Calculated properties

| formula | space group | system | method | remark | result |
|---|---|---|---|---|---|
| MnRe2O8 | P-3m1 | ε_biax = +1.5% in the (0001) plane | OFR2 | not the ground state | maximum spin magnetic moment on a single atom 4.414 μ_B |
| Tl2LiMnH6 | P-3m1 | - | LDA | - | compression modulus 26 GPa |
| Ag7Cu | C2/m | - | PBEsol | - | DOS within ~0.2 eV of EF 0.254 states/eV per atom; ΔE (vs. P4/mmm phase) 12.51 meV per atom |
| MgLiCuSiSTe3 | P1 | - | GW (G0W0 from r2SCAN) | - | calculated Eg (direct) 2.107 eV; optical transition energy (median) 5.702 eV |
| CrSb2O6 | P4_2/mnm | - | HSE06 | - | total magnetic moment per atom 0.32 μ_B/atom |
| Hf2Mo3 | R-3m | - | PBEsol+DMFT | - | calculated band gap 0.00 eV |
| MnNi2P | P4/mmm | - | PBEsol | doubtful: it relaxed to a cell whose proportions differ from the given one's by over 8% | heat of formation -0.36 eV/atom |
| Au3VTe4 | P-42m | - | HSE06 | - | DOS within ~0.2 eV of EF 0.071 states/eV per atom |
| ScMnIr4 | F-43m | - | r²SCAN | not the ground state | DOS within ~0.2 eV of EF 0.838 states/eV per atom; spin polarisation of the electronic states near the Fermi level -16.30 %; maximum spin magnetic moment on a single atom 4.274 μ_B |
| CrFePt6 | P4/mmm | - | PBEsol | - | total magnetic moment per atom 0.88 μ_B/atom |
| YSc2InN4 | Pmmm | - | PBEsol | - | conduction-band effective mass 0.27 m_0 |
| Ge5Si10C | P3m1 | ε_biax = +2% in the (0001) plane | r²SCAN | - | out-of-plane strain normal to (0001) -0.531 % |
| Cd3Pb5O8 | Cm | - | PBEsol | - | heat of formation -1.03 eV/atom |
| Hf3Pd5 | P4/mmm | - | r²SCAN | - | elastic stiffness coefficient c33 275.1 GPa; elastic stiffness coefficient c44 56.32 GPa; νH 0.350; polycrystalline P-wave velocity 4.402 km/s; polycrystalline shear wave velocity 2.112 km/s; Debye temperature from elastic constants 274.4 K |
| PbSi3CGe3 | P3m1 | - | SCAN+rVV10 | - | V/N 20.3 A^3/atom |
| Mo2SnGe | R3m | - | PBEsol | - | DOS within ~0.2 eV of EF 0.801 states/eV per atom; ⟨vF⟩ 3.695 10⁵ m/s |
| Cs2LiCoC6N6 | Fm-3m | - | PBEsol | - | V/N 17.6 A^3/atom |
| Ga4N2PAs | P3m1 | ordering with P3m1 symmetry, 20% of pairs unlike | PBEsol | - | V/N 16.0 A^3/atom |
| TaW3S5Te3 | P3m1 | ε_biax = -2.25% in the (0001) plane | rMS-RPBEl | - | DOS within ~0.4 eV of EF 0.252 states/eV per atom |
| CdHgZn4O6 | P3m1 | - | r²SCAN | - | ρ_calc 6.915 g/cm^3; mean nearest-neighbour (NN) spacing 2.013 Å; a 3.321 Å; c 16.86 Å; ⟨dNN⟩ (O site, 4-fold coordination) 2.067 Å |
| Ga5P2As2Sb | C2 | - | r²SCAN | - | compression modulus 73 GPa |
| RbKPb2P2 | P3m1 | - | HSE06 | - | calculated Eg (direct) 0.975 eV; hole effective mass (harmonic mean over directions) 0.462 m_0 |
| MgZn3S4 | P-43m | - | PBEsol | - | hole effective mass (harmonic mean over directions) 0.418 m_0; G_VRH 28.65 GPa; E_VRH 75.97 GPa; elastic stiffness coefficient c11 95.86 GPa; elastic stiffness coefficient c12 61.14 GPa |
| BaPbO2 | P4/mmm | - | r²SCAN | - | V/N 19.5 A^3/atom |
| TiNi4Al5 | P4/mmm | ε_biax = +2% in the (001) plane | optB88-vdW | - | calculated band gap 0.00 eV |
| NbCo | Pmma | - | r²SCAN | - | heat of formation 0.04 eV/atom |
| CoSn4 | P4/nbm | ε_biax = +0.5% in the (001) plane | PET-MAD-S 1.6 (machine-learned potential) | - | total energy per atom referenced to zero strain 0.613 meV per atom; average in-plane stress (tensile positive) 0.855 GPa |
| CaV2O6 | C2/m | ε_biax = -1.2% in the (001) plane | DD-r2SCANH | - | calculated Eg (direct) 5.478 eV |
| C23H12F3NO6Te4 | P-1 | - | rVV10 | - | lowest Γ-point phonon frequency excluding acoustic modes (imaginary reported as negative) 22.31 cm⁻¹ |
| Ga2Al2NAs3 | P-4m2 | - | HSE06 | - | photon energy at which the absorption coefficient reaches 10 μm⁻¹ 2.254 eV; spectral reflectance at 589 nm 29.96 %; refractive index at a wavelength of 589 nm 3.379; k (589 nm) 0.347; refractive index at a wavelength of 193 nm 2.010; k (193 nm) 2.954 |
| α-Bi2SeO5 | Aem2 | - | r2SCAN+D3(BJ) | doubtful | conduction-band effective mass 0.75 m_0 |
| CrWN2 | Cm | - | PBEsol | - | V/N 9.3 A^3/atom |